Simulation summary

We ran PBEsol on HSE06 geometries on the aluminum-tin pair (Al_{Hf}–Sn_{Hf}) in m-HfO2 (charge 0, spin 1/2, about C1 symmetry, nucleus: Hf with 7 O at 2.03 to 2.28 Å, 2.28 Å from the atom with the most spin) (remark: a lower, rearranged state exists) and found that its spin density integrated over the atom's Voronoi cell is -0.009 electrons.
We ran r2SCAN on an O atom (bonded to 3 In and 1 Zn; 2.93 Å from the defect) at an O vacancy (charge +2; the missing O was bonded to 3 In; nearest metals In at 2.1 Å, In at 2.3 Å, In at 2.4 Å, In at 3.0 Å and In at 3.2 Å) in amorphous multicomponent oxide with In, Ga and Zn cations in a mole ratio of 5:1:6 (remark: such values missed their lab check; a learned potential made the glass) and found that its ¹⁷O NMR quadrupolar coupling parameter C_Q is -2.09 MHz and its quadrupolar asymmetry is 0.58.
We ran r²SCAN on r²SCAN+rVV10 geometries on an O atom (bonded to 2 Si of the surface; O-surface Si 1.62 to 1.63 Å) of reacted O3 (split into 2 × O (on Si) and O (on Ge and Si)) on (2×1)-reconstructed Si0.5Ge0.5(100) with each dimer atom capped by a single Cl (at a coverage of 0.82/nm²) (remark: one random arrangement of the alloy; other products may be lower) and found that its Bader atomic charge q(O) in the electronic ground state is -1.62 e, its Bader atomic charge q(O) in the core-hole final state, hole charge counted is -0.94 e and its number of electrons gained by the adsorbate on core-hole formation from Bader analysis, which overestimates the charge transfer is 0.35.
When an interstitial O defect in the near-interface region of an amorphous Al2O3/monolayer MoS2 stack (z = 5.5 Å into a-Al2O3 (z = 0 at interface 1), bonding neighbors: q = +1, 2 Al + 1 O, and q = -2, 3 Al) is calculated with HSE06+D3(BJ) (remark: one site in one model), the net spin moment, q = +1 is 1 Bohr magnetons, the distance from the O atom to its nearest bonded neighbour, O, charge state +1 is 1.296 Å, the IAO partial charge on O (charge state +1) is -0.11 e and the Hirshfeld spin moment of the O atom carrying the most spin, charge state +1 is 0.50 Bohr magnetons.
We ran PBEsol on rescaled r²SCAN geometries on C at a vacancy trap on the Si sublattice of VSi2 in P6222, #180 (C coordination: 5 Si + 5 V) (remark: not checked against measurements) and found that its interstitial C–vacancy binding energy without zero-point correction (positive = attractive) is 1.94 eV and its trapping energy of interstitial carbon at the vacancy (positive if trapping is favourable, including r2SCAN zero-point energy) is 2.00 eV.
We ran PBEsol ΔSCF on r²SCAN+rVV10 geometries on a surface As atom (bonded to 3 In, and to Ti of the adsorbate; 0.4 Å below the adsorbate-free surface's top heavy atom) beside the adsorbed product of the step TiCl4 → TiCl3* + Cl* on InAs(110) (clean surface) (at a coverage of 0.64/nm²) (remark: its lab check passed, but had no case like this; its calibration, in a metal, may not carry over; the product may have lower forms) and found that its As 3d5/2 BE (vs. E_vac of the adsorbate-free surface, one-point calibration to experiment) is 45.69 eV.
We ran optB88-vdW on rev-vdW-DF2 geometries on an ordered monolayer of the phosphonic acid C12H24F3O3P (R-PO(OH)2 → RPO3H* + H*, R = 12,12,12-trifluorododecyl, H* on a surface anion) on bare monoclinic ZrO2(-111) (2.25 molecules per nm², 1 per cell) (remark: this kind of calculation missed its lab check; such changes were mostly too negative; protons moved, so the layer isn't quite the equation's product) and found that its Φ_coated − Φ_uncoated (step in E_vac at zero band bending) is 0.00 eV.
When an ordered monolayer of the amine C6H7N (R-NH2 → RNH2*, R = phenyl) on bare AlN(10-10) (3.24 molecules per nm², 1 per cell) is calculated with optB88-vdW on rev-vdW-DF2 geometries (remark: this kind of calculation missed its lab check; such changes were mostly too negative; protons moved, so the layer isn't quite the equation's product), the Φ_coated − Φ_uncoated (step in E_vac at zero band bending) is -0.80 eV.
When an O atom (bonded to 3 In and 1 Zn; 2.84 Å from the defect) at an O vacancy holding one H (charge +1; as H on metal; the missing O was bonded to 1 In, 1 Ga and 1 Zn; nearest metals Ga at 1.7 Å, Zn at 1.8 Å, In at 2.3 Å, Zn at 3.4 Å and In at 3.5 Å) in amorphous multicomponent oxide with In, Ga and Zn cations in a mole ratio of 5:1:3 is calculated with r2SCAN (remark: not checked against measurements; a learned potential made the glass; without the cell's charged background, about 0.2 eV higher per unit of positive charge; with the core hole its sign may differ), the initial-state ΔBE(O 1s) vs. the O mean in the defect-free film is 0.19 eV and the change in the atom's initial-state O 1s binding energy on introducing the defect is 0.17 eV.
We ran r2SCAN on a Zn atom (neighbours O at 1.88, 1.93 and 1.98 Å; nearest metal Ga at 2.66 Å; 4.66 Å from the defect) with the most spin in its sphere at an O vacancy holding one H (charge 0; as H on metal; the missing O was bonded to 2 Ga and 1 Zn; nearest metals Ga at 1.7 Å, Zn at 2.0 Å, Ga at 2.3 Å, Zn at 3.2 Å and Ga at 3.3 Å) in amorphous multicomponent oxide with In, Ga and Zn cations in a mole ratio of 1:3:6 (remark: a learned potential made the glass; this form is never the stable one in HSE06) and found that its s-orbital spin population in the atom's PAW sphere is 0.068 electrons, its l = 1 projected spin population in the atom's PAW augmentation sphere is 0.076 electrons and its d-orbital spin population in the atom's PAW sphere is 0.004 electrons.
When W on Hf's site next to interstitial H in HfZrO4 in Pc (net spin 2 μB at charge +1 and 1 μB at charge 0, in a metastable form at charge +1) is calculated with DD-r²SCAN (remark: a lower electronic state was found; one vibration describes it poorly; such values missed their lab check), the mean number of phonons emitted (Huang–Rhys factor) on relaxing in charge state +1 from the charge 0 geometry is 39, the effective harmonic phonon energy of the q = +1 potential energy curve in the +1/0 configuration coordinate diagram is 85 meV and the effective harmonic phonon energy of the q = 0 potential energy curve in the +1/0 configuration coordinate diagram is 92 meV.
We ran r2SCAN on an O atom (bonded to 2 In and 1 Ga; 2.49 Å from the defect) at an O vacancy (charge +2; the missing O was bonded to 3 In and 1 Ga; nearest metals Ga at 2.3 Å, In at 2.3 Å, In at 2.4 Å, In at 2.7 Å and Ga at 2.9 Å) in In-Ga-O in the amorphous phase (In:Ga at. ratio 1:2) (remark: such values missed their lab check; a learned potential made the glass) and found that its ¹⁷O NMR quadrupolar coupling parameter C_Q is 6.24 MHz and its quadrupolar asymmetry is 0.26.
We ran r2SCAN on an O dangling bond (backed by one Si) near the interface of SiO2 on Si(111) (4.2 Å into the amorphous SiO2 from interface 1) (remark: one site in one model; shallow levels aren't counted; the defect moves or rebonds away from this site; its rebonding leaves an atom further out short of a bond) and found that its defect charge stable across the Si bandgap is 0.00 e.
We ran r2SCAN on nickel at the asymmetric Σ9 (111)/(-1-15)[1-10] tilt boundary in face-centered cubic copper (Cu substitutional site, 3.4 Å off the boundary plane, 1 solute/1.00 nm²) (remark: this method missed its lab check) and found that its energy of the segregated solute minus that of the solute on a substitutional site in bulk Cu is 0.02 eV.
We ran optB88-vdW on rev-vdW-DF2 geometries on an ordered monolayer of the carboxylic acid C5H10O2 (R-COOH → RCOO* + H*, R = butyl, H* on a surface anion) on bare tetragonal SrTiO3(001), SrO-ended (packing density 3.3 molecules/nm², 1 per supercell) (remark: this kind of calculation missed its lab check; such changes were mostly too negative) and found that its Φ_coated − Φ_uncoated (step in E_vac at zero band bending) is 1.54 eV.
We ran rev-vdW-DF2//r²SCAN+rVV10 on the removal of one surface atom as SiF(g) on 3.7 F/nm² adsorbed on the initially bare 4H-SiC (11-20) surface (surface unit cell of 1.07 nm²) (remark: not checked against measurements; an upper bound) and found that its lowest-energy removal cost among the sites examined, any ligands taken off the surface is 4.79 eV.
When an O atom (in CHMnO2; bonded to C and Mn) of the adsorbed product of the step O-Mn(EtCp)* + HCOOH → O-Mn(O2CH)* + EtCpH (earlier: Mn(EtCp)2 binds at O-H and loses EtCp as EtCpH) on α-cristobalite SiO2(101) with 4.9 Q³ silanols/nm² (at a coverage of 0.61/nm²) is calculated with PBEsol ΔSCF on r²SCAN+rVV10 geometries (remark: its lab check passed, but had no case like this; the product may have lower forms), the O 1s BE (vs. E_vac of the adsorbate-free surface, one-point calibration to experiment) is 538.08 eV and the O 1s chemical shift referenced to the substrate's own O 1s line is 0.14 eV.
We ran r²SCAN-D4/SMD//B3LYP-D4 on the aqueous cleavage of the Si-O bond of Si(OSiH3)2F-OSiH3 (a cluster model of SiO2) by OH⁻ (3 further explicit waters, etchant at 1 mol/L, associative path) (remark: this method missed its lab check; no saddle was found, so a constrained structure stands in for it) and found that its free energy of the Si–O bond-forming transition state TS1 relative to the isolated reactants at 25 °C is 35.1 kJ/mol.
We ran r²SCAN+rVV10 on the etch step (*N)2Si(OH)2 + H2O(g) + NH3(g) → (*N)Si(OH)3 + *NH + NH3(g) (H2O breaking the Si-N back bond, with NH3 as the proton's relay; once the site has reacted with 1 H2O; the site also has a dative bond to *NH2) on (0001) surface of β-Si3N4 with 6.0 NH2 nm⁻² and 6.0 NH nm⁻² (surface unit cell of 1.50 nm²) (remark: other bonds change too; the saddle covers only a later part of the step) and found that its Si-O separation at the saddle point (bond formed in the reaction) is 1.71 Å, its N-H distance at the transition state (a bond that the reaction forms, shorter of two) is 1.02 Å, its N-H distance at the transition state (a bond that the reaction forms, longer of two) is 1.42 Å, its r(O-H) at the TS, bond broken is 2.23 Å, its r(N-H) at the TS, bond broken is 1.29 Å and its r(Si-N) at the TS, bond broken is 3.65 Å.
When Rh on Sn's site in rutile SnO2 in P42/mnm (charge 0, spin 1/2, about D2h symmetry, nucleus: Rh with 6 O at 1.97 to 2.01 Å, part of the defect and with the most spin) is calculated with DD-PBE0 on HSE06 geometries, the spin density integrated over the atom's Voronoi cell is 0.718 electrons.
When a freestanding 1.25 nm (0001) film of Pd2Si in P-62m, #189 (7 atomic planes, top and bottom Pd/Si-terminated and truncated 1.75 Å above the next Pd/Si plane) is calculated with PBEsol on rescaled r²SCAN geometries (remark: this method missed its lab check on elements' work functions), the work function is 4.55 eV.
We ran r2SCAN on an In atom (bonded to 5 O; 2.62 Å from the defect) at interstitial H (charge +1; as a hydroxyl; nearest metals In at 2.6 Å, Ga at 2.6 Å, In at 2.7 Å, In at 2.8 Å and In at 3.5 Å) in In-Ga-O in the amorphous phase (In:Ga at. ratio 2:1) (remark: not checked against measurements; a learned potential made the glass; without the cell's charged background, about 0.2 eV higher per unit of positive charge; with the core hole its sign may differ) and found that its initial-state ΔBE(In 1s) vs. the In mean in the defect-free film is 0.30 eV and its change in the atom's initial-state In 1s binding energy on introducing the defect is 0.26 eV.
When TS3 of aqueous Si-N bond cleavage in SiF3-NHSi(NH2)3 (a silicon nitride cluster model) by F⁻ (3 further explicit waters, etchant at 1 mol/L, associative path; at this point: H transfer) is calculated with ωB97M-V/SMD//B3LYP-D4, the Wiberg bond order between the central Si and the leaving N is 0.62, the IAO atomic charge at the Si centre is 1.93 e and the leaving N atom charge (IAO) is -1.20 e.
When silver at an interstitial site (Ag_{i}) in MgAl2O4 spinel in Fd-3m, #227 (atoms exchanged with reservoirs of the pure elements) is calculated with r²SCAN with HSE06 band edges (remark: a lower state may be missing; not checked against measurements), the formation energy (E_F = E_g/2) is 6.60 eV and the ground-state defect charge for E_F − E_V = E_g/2 is 1 e.
We ran PBEsol on the band of the bend of OH bonded to Ga (the higher in wavenumber of 2 such; one mode per cell) at the reacting site before the step O-H* + O-ZnEt* → (O)2Zn* + C2H6 (earlier: ZnEt2 binds at O-H and loses Et as C2H6) on amorphous InGaZnO4 surface with 6.9 OH groups per nm² (1.2 nm² supercell) (remark: not checked against measurements; one small patch, and a learned potential made the glass) and found that its IR intensity per cell from the dynamic dipole normal to the surface is 17 km/mol.
When the selenium-vacancy pair (Se_{As}–V_{As}) in GaAs (spin-polarized, total moment 1 μB at charge state +1 and 0 μB at charge state 0) is calculated with HSE06 (remark: one charge is never the lowest (negative U); such energies were too low in their lab check), the vertical transition energy for radiative electron capture, initial charge state +1 is 0.60 eV and the E_abs for hole photoemission to the valence band from q = +1 (vertical) is 0.75 eV.
We ran BEEF-vdW on rev-vdW-DF2 geometries on an ordered monolayer of the thiol C7H8S (R-SH → RS* + ½ H2, R = benzyl) on bare Pt(111) surface (packing density 4.28 molecules/nm², 2 per supercell) (remark: not checked against measurements) and found that its per-molecule reaction energy ΔE_r (from the uncoated surface and gaseous reactant, ΔE_r < 0 favorable) is -1.25 eV and its work function of the bare surface is 5.92 eV.
When a freestanding [100]-oriented nanowire, 0.96 nm in diameter, of Mo3Si in Pm-3n, #223 (Mo18Si6 per period, 24 atoms in total) is calculated with r2SCAN (remark: this method missed its lab check on elements' work functions; magnetic here, unlike the bulk, perhaps spuriously), the work function is 4.31 eV.
We ran harmonic transition-state theory on optB88-vdW//rev-vdW-DF2 on the reaction Sc(Me-amd)Cp2* → Sc(CH3NC(CH3)NCH2)Cp2* + H* on Al/Sc-terminated Al3Sc(111) precovered with 2.0 (Cp) per nm² (2.03 nm² cell, Me-amd: N,N'-dimethylacetamidinate) (remark: the same calculation in rev-vdW-DF2 missed its lab check on clean surfaces' barriers; may be too fast, as any rise to the separated fragments isn't counted) and found that its log10(k_f/s⁻¹) at 200 °C is 1.4, its log10(k_f/s⁻¹) at 300 °C is 3.2 and its log10(k_f/s⁻¹) at 400 °C is 4.5.
When Si-Br hydrolysis (aq., HF-assisted, SiH2(SiH3)-Br cluster for post-halogen-etch Si) (3 additional explicit water molecules, 1 M etchant, associative mechanism) is calculated with LC-ωPBE-D3(BJ)/SMD//B3LYP-D4 (remark: this method missed its lab check; another of the molecules may react from a side branch more easily; rough, as its top isn't a saddle), the activation free energy at 25 °C (largest rise from the reactants or any earlier minimum) is 31.6 kJ/mol and the base-10 logarithm of the per-bond Eyring rate in s⁻¹ at 25 °C and an etchant concentration of 1 mol L⁻¹ is 7.3.
When aqueous-phase [Au(C3H2O4)2]− (square planar, singlet, ligand bound by 4 carboxyl O; ligand, in any protonation state: malonate) is calculated with ωB97M-V/SMD//B3LYP-D4 with no outer waters, the E_HOMO is -10.428 eV, the E_LUMO (possibly a diffuse state) is -1.262 eV, the continuum solvation energy is -230.6 kJ/mol and the dipole moment μ about the centre of mass is 4.69 D.
We ran RPBE on a regular Si-O bond near the Si4O5N2/Si(001) interface (1.3 Å into the Si from interface 2, total charge 0, reaction: Si-O + H2 → Si-H + H-O) (remark: one path at one site in one model; not checked against measurements) and found that its formation energy of the initial state from the neutral site and gas-phase H2 is 1.34 eV, its E_TS relative to neutral site + H2(g) is 2.41 eV and its relative energy of the final state (zero: separated neutral site and H2 gas molecule) is 1.42 eV.